Relaxed structures from a DFT study of N on O's site next to N on O's site in HfO2 (Pca21); at a 3-fold site of O and a 4-fold site of O

They can include metastable forms, forms that only their symmetry keeps from distorting, and reference structures, such as a clean host or a free molecule. Many lattices were held, and may come from another functional. Learned potentials proposed many of the starting structures, and made any amorphous part.

A supercell with the defect (32 Hf, 2 N and 62 O atoms, charge +3, net moment 1 μB), relaxed in r2SCAN:
96
Lattice="10.4922 0 0 0 5.0301 10.1176 5.2461 -10.0602 0" pbc="T T T"
Hf 10.68 -8.92 0.021
Hf 13.219 -6.243 0.01
Hf 10.658 -3.826 0.011
Hf 8.114 -6.275 0.114
Hf 8.147 -0.995 0.059
Hf 4.894 -3.625 0.432
O 6.525 -5.172 1.079
O 11.828 -5.241 1.274
O 9.253 -4.826 1.257
O 1.418 -0.202 1.258
O 6.662 -0.191 1.32
O 4.011 0.155 1.281
O 9.307 0.218 1.265
O 3.832 -4.968 1.388
O 3.486 -2.37 1.606
O 5.995 -7.889 1.778
O 11.173 -7.921 1.85
O 13.808 -7.269 1.8
O 11.219 -2.848 1.799
O 8.588 -2.181 1.765
O 8.579 -7.202 1.855
O 5.98 -2.822 1.945
Hf 5.061 -6.27 2.535
Hf 10.336 -6.205 2.544
Hf 7.708 -3.883 2.507
Hf 10.316 -1.174 2.545
Hf 2.452 1.137 2.547
Hf 12.864 -3.889 2.577
Hf 5.09 -1.102 2.616
Hf 7.689 1.183 2.604
O 6.484 -5.252 3.711
O 11.714 -5.233 3.808
O 3.854 -4.827 3.811
O 9.098 -4.842 3.777
O 1.23 -0.204 3.788
O 3.83 0.189 3.814
O 9.086 0.159 3.787
O 6.449 -0.195 3.894
O 7.173 -7.906 4.331
O 15.034 -7.216 4.315
O 7.183 -2.905 4.346
O 12.389 -2.851 4.338
O 4.508 -2.167 4.339
O 9.777 -2.178 4.324
O 9.805 -7.196 4.359
O 7.195 2.138 4.422
Hf 8.043 -6.205 5.033
Hf 13.3 -6.168 5.048
Hf 5.411 -3.875 5.01
Hf 10.702 1.174 5.044
Hf 10.641 -3.854 5.068
Hf 2.77 -1.163 5.069
Hf 8.034 -1.228 5.059
Hf 5.398 1.207 5.129
O 6.637 -5.234 6.282
O 11.885 -5.219 6.315
O 9.247 -4.832 6.301
O 14.514 -4.814 6.322
O 11.893 -0.2 6.341
O 9.31 0.164 6.27
O 4.013 0.184 6.354
O 6.644 -0.257 6.488
O 5.923 -2.877 6.832
O 8.608 -2.179 6.846
O 3.347 2.851 6.849
O 8.635 2.919 6.822
O 11.2 -2.878 6.89
O 3.311 -2.17 6.885
O 0.706 2.166 6.866
O 6.024 2.202 6.86
Hf 7.875 1.174 7.333
Hf 10.311 -6.182 7.538
Hf 7.688 -3.837 7.528
Hf 15.609 -6.168 7.564
Hf 12.932 -3.9 7.578
Hf 4.961 -1.257 7.571
Hf 10.326 -1.2 7.608
Hf 2.45 1.18 7.604
O 6.502 -5.168 8.839
O 9.108 -4.754 8.837
O 14.406 -4.767 8.848
O 8.937 0.138 8.807
O 11.779 -5.301 8.869
O 11.672 -0.172 8.87
O 3.841 0.201 8.925
N 6.569 1.202 9.135
O 7.097 -2.694 9.276
O 4.524 2.951 9.336
O 12.41 -2.916 9.402
O 4.542 -2.115 9.414
O 1.904 2.2 9.394
N 7.171 2.165 9.428
O 9.737 2.864 9.366
O 9.826 -2.161 9.46
Hf 5.447 -3.812 10.1
Hf 2.784 3.928 10.06

A supercell with the defect (32 Hf, 2 N and 62 O atoms, charge +3, net moment 1 μB), relaxed in HSE06:
96
Lattice="10.4922 0 0 0 5.0301 10.1176 5.2461 -10.0602 0" pbc="T T T"
Hf 10.683 -8.916 0.029
Hf 13.218 -6.247 0.019
Hf 10.664 -3.813 0.026
Hf 8.113 -6.282 0.121
Hf 8.156 -0.989 0.074
Hf 4.882 -3.625 0.439
O 6.538 -5.164 1.085
O 11.839 -5.232 1.281
O 9.261 -4.838 1.256
O 1.435 -0.19 1.263
O 6.682 -0.173 1.326
O 4.029 0.14 1.286
O 9.328 0.205 1.268
O 3.841 -4.976 1.398
O 3.49 -2.386 1.598
O 6.006 -7.878 1.766
O 11.185 -7.905 1.836
O 13.822 -7.282 1.781
O 8.593 -7.216 1.845
O 11.232 -2.839 1.795
O 8.601 -2.192 1.754
O 5.991 -2.804 1.911
Hf 5.064 -6.276 2.544
Hf 10.334 -6.206 2.55
Hf 7.702 -3.883 2.505
Hf 12.865 -3.893 2.589
Hf 10.317 -1.18 2.556
Hf 5.096 -1.107 2.626
Hf 2.454 1.14 2.553
Hf 7.69 1.194 2.613
O 6.469 -5.24 3.717
O 11.701 -5.223 3.814
O 9.082 -4.852 3.778
O 3.841 -4.839 3.823
O 1.218 -0.193 3.794
O 9.07 0.144 3.788
O 3.816 0.175 3.814
O 6.435 -0.182 3.897
O 7.161 -7.894 4.319
O 9.794 -7.205 4.347
O 15.021 -7.232 4.299
O 7.164 -2.891 4.324
O 12.377 -2.841 4.329
O 4.497 -2.18 4.325
O 9.765 -2.19 4.317
O 7.181 2.152 4.407
Hf 8.042 -6.208 5.041
Hf 5.407 -3.876 5.019
Hf 13.297 -6.173 5.062
Hf 10.638 -3.851 5.078
Hf 2.764 -1.165 5.072
Hf 8.03 -1.236 5.06
Hf 5.393 1.214 5.135
Hf 10.703 1.179 5.053
O 6.647 -5.224 6.288
O 11.893 -5.21 6.323
O 9.257 -4.844 6.306
O 14.521 -4.828 6.331
O 11.901 -0.192 6.345
O 9.315 0.158 6.272
O 4.017 0.174 6.354
O 6.648 -0.251 6.486
O 5.931 -2.87 6.821
O 8.612 -2.191 6.832
O 6.034 2.214 6.844
O 3.359 2.838 6.837
O 8.651 2.9 6.808
O 11.204 -2.869 6.882
O 3.317 -2.183 6.87
O 0.719 2.178 6.854
Hf 7.877 1.165 7.33
Hf 10.311 -6.187 7.546
Hf 7.69 -3.836 7.539
Hf 15.609 -6.174 7.573
Hf 12.93 -3.898 7.587
Hf 4.952 -1.269 7.565
Hf 10.321 -1.205 7.618
Hf 2.448 1.182 7.611
O 6.497 -5.162 8.845
O 9.101 -4.765 8.841
O 8.906 0.117 8.8
O 11.773 -5.293 8.877
O 14.4 -4.773 8.855
O 11.653 -0.158 8.874
O 3.828 0.188 8.928
N 6.56 1.233 9.136
O 7.094 -2.691 9.272
O 4.515 2.939 9.33
O 12.4 -2.902 9.389
O 9.817 -2.172 9.45
O 4.535 -2.125 9.398
O 1.901 2.209 9.386
N 7.188 2.176 9.397
O 9.737 2.858 9.359
Hf 5.45 -3.807 10.105
Hf 2.785 3.927 10.067

A supercell with the defect (32 Hf, 2 N and 62 O atoms, charge +3, net moment 1 μB), relaxed in PBEsol:
96
Lattice="10.4922 0 0 0 5.0301 10.1176 5.2461 -10.0602 0" pbc="T T T"
Hf 10.682 -8.923 0.018
Hf 13.22 -6.242 0.006
Hf 10.656 -3.829 0.007
Hf 8.116 -6.279 0.114
Hf 8.147 -0.993 0.056
Hf 4.896 -3.623 0.437
O 6.526 -5.161 1.078
O 11.829 -5.242 1.277
O 9.256 -4.829 1.264
O 1.415 -0.204 1.261
O 6.659 -0.194 1.324
O 4.007 0.156 1.284
O 9.306 0.222 1.271
O 3.829 -4.97 1.391
O 3.49 -2.369 1.603
O 5.998 -7.887 1.772
O 11.173 -7.923 1.846
O 13.809 -7.268 1.796
O 11.219 -2.849 1.795
O 8.589 -2.183 1.76
O 8.58 -7.201 1.857
O 5.982 -2.82 1.951
Hf 5.059 -6.27 2.534
Hf 10.337 -6.205 2.542
Hf 7.709 -3.885 2.505
Hf 10.313 -1.174 2.542
Hf 2.449 1.135 2.544
Hf 12.861 -3.889 2.573
Hf 5.089 -1.098 2.616
Hf 7.688 1.182 2.601
O 6.486 -5.255 3.713
O 11.714 -5.233 3.812
O 3.856 -4.824 3.812
O 9.099 -4.841 3.781
O 1.23 -0.206 3.791
O 3.831 0.192 3.818
O 9.086 0.16 3.794
O 6.45 -0.195 3.898
O 7.171 -7.907 4.327
O 15.032 -7.215 4.311
O 7.184 -2.908 4.346
O 12.388 -2.851 4.335
O 4.507 -2.166 4.338
O 9.775 -2.178 4.321
O 9.806 -7.194 4.359
O 7.192 2.139 4.418
Hf 8.044 -6.205 5.03
Hf 13.301 -6.167 5.044
Hf 5.414 -3.876 5.006
Hf 10.701 1.172 5.043
Hf 10.641 -3.855 5.065
Hf 2.771 -1.161 5.067
Hf 8.034 -1.226 5.061
Hf 5.401 1.206 5.129
O 6.636 -5.236 6.283
O 11.883 -5.224 6.318
O 9.245 -4.83 6.304
O 14.513 -4.814 6.324
O 11.892 -0.202 6.346
O 9.311 0.162 6.276
O 4.01 0.186 6.357
O 6.642 -0.258 6.488
O 5.924 -2.879 6.83
O 8.607 -2.177 6.849
O 3.348 2.852 6.846
O 8.637 2.919 6.815
O 11.2 -2.88 6.887
O 3.31 -2.171 6.88
O 0.706 2.164 6.863
O 6.025 2.198 6.865
Hf 7.872 1.174 7.341
Hf 10.308 -6.181 7.535
Hf 7.686 -3.84 7.525
Hf 15.608 -6.169 7.56
Hf 12.93 -3.902 7.574
Hf 4.958 -1.257 7.568
Hf 10.325 -1.199 7.607
Hf 2.449 1.178 7.603
O 6.503 -5.172 8.842
O 9.109 -4.756 8.839
O 14.409 -4.765 8.849
O 8.941 0.14 8.817
O 11.778 -5.302 8.872
O 11.674 -0.174 8.874
O 3.841 0.199 8.927
N 6.572 1.21 9.145
O 7.099 -2.702 9.276
O 4.523 2.948 9.332
O 12.41 -2.919 9.398
O 4.543 -2.114 9.412
O 1.902 2.197 9.394
N 7.184 2.182 9.419
O 9.738 2.865 9.363
O 9.827 -2.161 9.459
Hf 5.448 -3.815 10.096
Hf 2.785 3.927 10.057

A supercell with the defect (32 Hf, 2 N and 62 O atoms, charge +3, net moment 1 μB), relaxed in RPBE:
96
Lattice="10.4922 0 0 0 5.0301 10.1176 5.2461 -10.0602 0" pbc="T T T"
Hf 10.679 -8.925 0.009
Hf 8.139 -1.002 0.041
Hf 8.109 -6.268 0.102
Hf 4.905 -3.622 0.425
O 6.505 -5.181 1.066
O 1.399 -0.217 1.249
O 11.814 -5.255 1.264
O 9.241 -4.809 1.252
O 6.638 -0.217 1.31
O 3.988 0.177 1.274
O 9.281 0.237 1.257
O 3.817 -4.957 1.375
O 3.479 -2.345 1.622
O 5.979 -7.909 1.794
O 13.787 -7.248 1.826
O 11.201 -2.861 1.806
O 8.569 -2.165 1.778
O 11.152 -7.948 1.873
O 8.553 -7.176 1.87
O 5.963 -2.846 1.988
Hf 5.06 -6.263 2.522
Hf 10.336 -6.206 2.532
Hf 7.714 -3.886 2.504
Hf 10.313 -1.169 2.531
Hf 2.45 1.135 2.538
Hf 12.86 -3.883 2.565
Hf 5.082 -1.097 2.606
Hf 7.687 1.172 2.591
O 6.504 -5.271 3.701
O 11.729 -5.25 3.798
O 3.871 -4.81 3.794
O 9.118 -4.829 3.771
O 1.248 -0.223 3.779
O 3.847 0.206 3.812
O 9.106 0.178 3.782
O 6.467 -0.214 3.89
O 15.057 -7.192 4.336
O 9.793 -2.161 4.334
O 9.825 -7.18 4.376
O 7.209 -2.929 4.374
O 12.408 -2.867 4.354
O 4.523 -2.148 4.361
O 1.948 2.134 4.35
O 7.219 2.113 4.447
Hf 8.045 -6.202 5.021
Hf 13.305 -6.164 5.031
Hf 5.416 -3.873 4.998
Hf 10.704 1.17 5.031
Hf 10.644 -3.857 5.056
Hf 2.777 -1.16 5.069
Hf 8.038 -1.223 5.056
Hf 5.406 1.2 5.12
O 6.624 -5.249 6.271
O 11.874 -5.232 6.304
O 9.235 -4.816 6.292
O 14.502 -4.795 6.309
O 11.883 -0.212 6.336
O 9.306 0.171 6.262
O 4.008 0.2 6.353
O 6.64 -0.27 6.491
O 5.908 -2.888 6.847
O 8.609 2.951 6.845
O 11.189 -2.894 6.905
O 8.598 -2.161 6.866
O 3.299 -2.147 6.915
O 0.685 2.147 6.886
O 6.009 2.184 6.88
O 3.328 2.872 6.867
Hf 7.876 1.183 7.328
Hf 10.311 -6.177 7.526
Hf 7.685 -3.839 7.514
Hf 15.608 -6.164 7.551
Hf 12.934 -3.902 7.566
Hf 4.973 -1.241 7.581
Hf 10.33 -1.197 7.599
Hf 2.453 1.178 7.596
O 6.511 -5.181 8.831
O 14.418 -4.756 8.838
O 9.118 -4.736 8.828
O 8.959 0.159 8.808
O 11.788 -5.317 8.856
O 11.693 -0.188 8.863
O 3.861 0.217 8.918
N 6.576 1.156 9.126
O 7.102 -2.7 9.278
O 4.543 2.97 9.347
O 12.428 -2.939 9.423
O 4.564 -2.089 9.444
O 1.916 2.184 9.411
O 9.736 2.87 9.373
O 9.842 -2.141 9.482
N 7.15 2.14 9.461
Hf 2.784 3.93 10.049
Hf 5.446 -3.816 10.091
Hf 13.219 -1.21 10.115
Hf 10.653 1.194 10.11
